First-principles data

Crystal, Space group, Method, "Mean ε2 over 800–2500 nm (interband only, no Drude term)"
SnAgEr, No. 189, r²SCAN, 20
NiIr2Ge, No. 69, r²SCAN, 59
Ni2InGa, P4/mmm, r²SCAN, 6.1
CuPd4La, No. 65, r²SCAN, 26
Pt2Rh4V, No. 12, r²SCAN, 118
AlW3, No. 63, r²SCAN, 38
Zn2Au6Ni, No. 12, r²SCAN, 44
Ba2AgGa4Al3, P-4m2, r²SCAN, 29
TlNi2Se2, I4/mmm, r²SCAN, 17
SrCuS2, P4/nmm, r²SCAN, 1.5
Sc4CuC2Bi, No. 187, r²SCAN, 20
BiOTeSe2, P4/nmm, r²SCAN, 6.3
PdMg3Sc3Ge2, No. 189, r²SCAN, 28
BiSbP, No. 2, r²SCAN+rVV10, 33
Sc4SiSe3, No. 139, r²SCAN, 9.2
AlGaBa, No. 5, r²SCAN, 16
NbNiGa, P-6m2, r²SCAN, 40
SrNiGeN, P4/nmm, r²SCAN, 11
Pd6Ba2SbTe, No. 12, r²SCAN, 16
AuPtPd4, No. 123, r²SCAN, 49
Ti3ZnN, P63/mmc, r²SCAN, 28
Al2Ni3Nb, No. 123, r²SCAN, 19
Co2PrAs2, No. 139, r²SCAN, 25
BiAu8Ag2, No. 12, r²SCAN, 55
Pd8Ga2B, C2/m, r²SCAN, 39
NiHfSi2, No. 71, r²SCAN, 39
La5NiGe2, Pbam, r²SCAN, 34
La2CuAgSi2, P-6m2, r²SCAN, 24
AlNi4Ti3, No. 123, r²SCAN, 26
PdNi2Cr, No. 123, r²SCAN, 66
IrRuCaSi2, No. 119, r²SCAN, 18
YRh4Sn6, I-42m, r²SCAN, 19